Calculated properties

scalar-relativistic LDA run on an isolated pair of neutral Ti and Au atoms, lowest electronic state found, head-on collision, by centre-of-mass energy (remark: not checked against measurements) finished: r_min at 1 eV = 1.766 Å, r_min at 3 eV = 1.693 Å, r_min at 10 eV = 1.539 Å, r_min at 30 eV = 1.338 Å, r_min at 100 eV = 1.088 Å, r_min at 300 eV = 0.862 Å
r2SCAN meta-GGA run on amorphous 1:3:6 indium-gallium-zinc oxide, Zn atom (neighbours O at 1.88, 1.92 and 2.03 Å; H at 1.72 Å; nearest metal Zn at 2.69 Å; 1.72 Å from the defect) at an O vacancy holding two H (charge +1; as two H on metals; the missing O was bonded to 4 Zn; nearest metals Zn at 1.8 Å, Zn at 2.1 Å, Zn at 2.5 Å, Zn at 2.8 Å and Ga at 3.4 Å) (remark: a learned potential made the glass; the structure isn't a minimum in HSE06; the isotropic part lacks core polarization; this form is never the stable one in HSE06) finished: zinc-67 isotropic hyperfine constant = -21.8 MHz, zinc-67 principal hyperfine parameter A of smallest magnitude = -12.8 MHz, intermediate-magnitude principal value of the ⁶⁷Zn hyperfine tensor = -23.3 MHz, largest-magnitude principal component of the zinc-67 hyperfine interaction = -29.2 MHz
optB88-vdW//r2SCAN+rVV10 run on bare Ru(0001), reaction [C4H9S]* + AlCl3 → Cl* + [C4H9S]AlCl2* at a full inhibitor layer of butanethiol (bound by BuSH → C4H9S* + ½ H2; 5.7 per nm²), less one molecule per cell,, 1.57 nm² cell (remark: not checked against measurements; a higher saddle may lie on the way; an unconfirmed saddle) finished: ΔETS (vs. separated reactants) = -1.49 eV, barrier height measured from the adsorbed state = 0.63 eV
harmonic transition-state theory on optB88-vdW//rev-vdW-DF2 run on cyclo[CH2CH2CH2CHCH](a) → cyclo[CH2CH2CHCHCH](a) + H(a) step on a RuAl(100) slab with Al termination (remark: the same calculation in rev-vdW-DF2 missed its lab check on barriers) finished: log10 of the forward rate coefficient in s⁻¹ at 200 °C = 4.8, log10 of the forward rate coefficient in s⁻¹ at 300 °C = 6.2, log10 of the forward rate coefficient in s⁻¹ at 400 °C = 7.3, log₁₀(k_−1/s⁻¹), reverse step, per site with θ = 1 for each reacting adsorbate, T = 300 °C = 6.7, log₁₀ of the surface reaction probability per collision from the gas phase at 300 °C = -1.8
HSE06 on r2SCAN geometries run on amorphous 3:1:1 indium-gallium-zinc oxide, O atom (bonded to 1 In, 1 Ga and 1 Zn; 3.30 Å from the defect) at interstitial H (charge +1; as a hydroxyl; nearest metals Ga at 2.4 Å, Zn at 2.7 Å, Zn at 2.8 Å, Zn at 2.9 Å and Ga at 3.0 Å) (remark: such values missed their lab check; a learned potential made the glass) finished: NQCC C_Q for ¹⁷O = 5.85 MHz
ωB97M-V//ωB97X-D3(BJ) run on the gas-phase dissociation FeBr2⁻ → FeBr⁻ + Br (remark: not checked against measurements) finished: ΔE_diss(0 K) = 4.57 eV
DFT (PBEsol) run on Cu substituting for Al at the metastable form of the coincidence interface of Al-terminated θ-CuAl2(001) with Ta-terminated WC-type TaN(0001), one antisite atom per 1.08 nm², matched at 3:15 surface cells, rotated by 15°, TaN strained by 0.1% and -3.7% (remark: the same calculation in r2SCAN missed its lab check; an idealized interface, with no sites tried inside the TaN; the clean interface may be only metastable; the conductor would break within itself first; the fracture surfaces are metastable) finished: per-antisite change in the ideal work of separation (Rice–Wang), TaN fracture surface, negative if embrittling = -0.88 eV
PBE0-D3(BJ) run on gaseous TaCl4(OCH2CF3) finished: shortest Ta-Cl distance, centre to ligand = 2.267 Å, maximum Ta-Cl distance between the central atom and its ligands = 2.322 Å, coordination bond length Ta-O, central atom to ligand = 1.866 Å, IAO net atomic charge on the central tantalum atom = 1.41 e, QTAIM charge on the central Ta = 2.69 e
LC-ωPBE-D3(BJ)/SMD//B3LYP-D4 run on HF-assisted Si-O hydrolysis step in aqueous etching of SiO2 (modeled by the Si(OSiH3)(OH)2-OSiH3 cluster), 3 added explicit waters, c(etchant) = 1 mol/L, associative path instead of the lowest path located (remark: this method missed its lab check) finished: free energy of activation ΔG_act (25 °C, max. rise from reactants or any prior minimum) = 90.4 kJ mol⁻¹
PBEsol on HSE06 geometries run on GaN, Co at the Ga position (Co_Ga), charge 0, spin 2, about Cs symmetry, nucleus: Co with 4 N at 1.94 to 1.96 Å, part of the defect and with the most spin (remark: not checked against measurements; not a gapped ground state in this method) finished: quadrupolar coupling constant CQ of ⁵⁹Co = 23.5 MHz
DLPNO-CCSD(T)/CBS//B3LYP-D4 plus ωB97M-V/SMD solvation run on water attack on cluster-modeled SiO2 (Si(OSiH3)F2-OSiH3) with Si-O bond rupture in aqueous solution, 3 additional explicit water molecules, pure water, associative mechanism (remark: this method missed its lab check) finished: free energy of the pre-reaction complex with respect to the isolated reactants at 25 °C = 27.6 kJ mol⁻¹, Gibbs energy of activation Δ‡G for TS1 measured from the isolated reactants (formation of the Si-O bond, 25 °C) = 48.4 kJ mol⁻¹, relative free energy ΔG of the adduct IM1 at 25 °C (separated reactants taken as zero) = 34.6 kJ mol⁻¹, relative Gibbs energy of the adduct INT2 (25 °C, separated reactants as zero) = 48.2 kJ mol⁻¹, relative Gibbs energy of the third transition state (hydrogen transfer, 25 °C, separated reactants = 0) = 56.7 kJ mol⁻¹, Gibbs free energy of the third intermediate (adduct) relative to the separated reactants at 25 °C = 52.5 kJ mol⁻¹
scalar-relativistic r2SCAN run on K + Sn system (two neutral atoms in free space), sign convention: + for a positive Sn end, state: lowest found finished: dipole moment at R = 2 Å = -6.80 D, dipole moment at R = 2.2 Å = -5.10 D, dipole moment at R = 2.4 Å = -6.59 D, dipole moment at R = 2.6 Å = -7.55 D, dipole moment at R = 2.8 Å = -8.29 D